DFT results

We ran r2SCAN on Zn4Pd2Ca3 (C2/m, no. 12) and found that its stiffness matrix element C11 is 72.4 GPa, its stiffness matrix element C12 is 52.1 GPa, its stiffness matrix element C13 is 33.0 GPa, its stiffness matrix element C22 is 88.6 GPa, its stiffness matrix element C23 is 54.9 GPa and its stiffness matrix element C33 is 67.6 GPa.
When 6H-ZnBa3Sb2O9 is calculated with r2SCAN, the stiffness matrix element C11 is 192 GPa, the stiffness matrix element C12 is 85.1 GPa, the stiffness matrix element C13 is 61.9 GPa, the stiffness matrix element C33 is 235 GPa and the stiffness matrix element C44 is 29.7 GPa.
We ran r2SCAN+rVV10 on GaInSe3 (Cc, no. 9) and found that its stiffness matrix element C11 is 62.1 GPa, its stiffness matrix element C12 is 20.7 GPa, its stiffness matrix element C13 is 21.1 GPa, its stiffness matrix element C22 is 57.5 GPa, its stiffness matrix element C23 is 11.3 GPa and its stiffness matrix element C33 is 81.9 GPa.
When Cu2SrSe2 (Pnma, no. 62) is calculated with r2SCAN, the stiffness matrix element C11 is 92.7 GPa, the stiffness matrix element C12 is 43.0 GPa, the stiffness matrix element C13 is 53.1 GPa, the stiffness matrix element C22 is 121 GPa, the stiffness matrix element C23 is 39.8 GPa and the stiffness matrix element C33 is 122 GPa.